Computed values

crystal & symmetry & system & theory & remark & result \\
\hline
purple plague (AuAl2) & - & Na_Al defect, 12.5% Na & r²SCAN+SOC & - & N(E) within ~0.4 eV of E_F 0.327 states/eV per atom \\
AgZn2AlO4 & I-42m & N substituting for O, 1 in 20 & HSE06 & doubtful: it includes the strain energy of another functional's geometry & substitutional energy 4.53 eV \\
Ge6SiSn & Amm2, No. 38 & Ge_Sn^{0} defect, 32-atom cell, from the pure elements & r2SCAN & - & ΔE_f -0.31 eV \\
AgSSeY & P21, No. 4 & (001) facet, 13.0 Å film & HSE06 & - & calculated band-gap energy 2.49 eV \\
tin sesquiselenide (Sn2Se3) & R-3c, No. 167 & (10-11) facet, 8.7 Å film & vdW-DF2 & - & γ_surf 0.27 J/m² \\
MoSn2 & I4/mcm, No. 140 & Al_Sn defect, 1 in 16 & rSCAN & doubtful: it includes the strain energy of another functional's geometry & substitutional energy 0.18 eV \\
Pd13Te3 & Fd-3m, No. 227 & Cl_Te defect (site 2 of 2), 1 in 6 & r2SCAN & - & substitutional energy 1.58 eV \\
BiCa2F2SbSe4 & Imma, No. 74 & - & r²SCAN+D3(BJ) & - & V/N 22.9 Å³/atom \\